Calculated properties

At the LAK on r2SCAN geometries level, 4H-SiC (P63mc) with Pb on 6.25% of the C sites (3.0×10²¹ cm⁻³) (periodic array of neutral dopants, site beside 4 Si (hexagonal), at the undoped r2SCAN lattice, site symmetry 3m, no spin-orbit coupling) (remark: not checked against measurements; the structure may be peculiar to so small a cell; another form is close in energy, and other methods may prefer it; the doped cell is a semimetal) shows a theoretical mean energy of the fourth-lowest impurity band in the gap (above the valence band edge) of 2.91 eV, a theoretical bottom of the fourth-lowest impurity band in the gap (above the valence band edge) of 2.53 eV, a theoretical top of the fourth-lowest impurity band in the gap (above the valence band edge) of 3.50 eV, a filling of the fourth-lowest impurity band in the gap of 19 %, a share on Pb of the fourth-lowest impurity band in the gap of 35 % and a share on Pb's neighbors of the fourth-lowest impurity band in the gap of 24 %.